First-principles data

Q: What does a mean-field microkinetic model on r2SCAN+rVV10//rev-vdW-DF2 (worse than guessing on published processes) give for thermal ALD of Mo on Mo(110) from Mo((CH3)3CN)2Cl2, then CH3OH (doses: 10 Pa for 2 s then 100 Pa for 10 s, with 5 s purges) (remark: this model missed its lab check; the model has no sink for the precursor's carbon, so any that stays limits growth; no growth of Mo, with solid C favoured; that may be false, as this functional puts deposition too far uphill)?
A: The net Mo growth per cycle (100 °C) is 0.00 atoms/nm², the net Mo growth per cycle (200 °C) is 0.00 atoms/nm², the net Mo growth per cycle (300 °C) is 0.00 atoms/nm² and the net Mo growth per cycle (400 °C) is 0.00 atoms/nm².

Q: What does a mean-field microkinetic model on rev-vdW-DF2 (worse than guessing on published processes) give for thermal ALD of Mo3Si on Si-terminated Mo3Si(110) from Mo((CH3)3CN)2(N(CH3)2)2, then SiH3CH3 (doses: 10 Pa for 2 s then 100 Pa for 10 s, with 5 s purges) (remark: this model missed its lab check; growth from the precursor alone may be false; the model has no sink for the precursor's carbon, so any that stays limits growth; saturation is unsure, as dense layers rebuild the surface; no growth of Mo3Si, with solid Si3N4 favoured; that may be false, as this functional puts deposition too far uphill)?
A: The net Mo growth per cycle (200 °C) is 0.00 atoms/nm² and the net Si growth per cycle (200 °C) is 0.00 atoms/nm².

Q: What does a mean-field microkinetic model on optB88-vdW//rev-vdW-DF2 (worse than guessing on published processes) give for thermally activated (plasma-free) ALD of MoSi2 on tetragonal MoSi2(112) with Si termination, exposures in the order MoF5, SiHCl3, H2 (doses: 10 Pa for 2 s then 100 Pa for 10 s then 100 Pa for 10 s, with 5 s purges) (remark: this model missed its lab check; growth from the precursor alone may be false; saturation is unsure, as dense layers rebuild the surface; unlimited, CVD-like growth from an endless supply of gas, off the film's composition)?
A: The net Mo growth per cycle (100 °C) is 160 atoms/nm², the net Si growth per cycle (100 °C) is 0.00 atoms/nm², the net Mo growth per cycle (300 °C) is 2.2 atoms/nm², the net Si growth per cycle (300 °C) is 0.00 atoms/nm², the net Mo growth per cycle (400 °C) is 0.46 atoms/nm² and the net Si growth per cycle (400 °C) is 0.00 atoms/nm².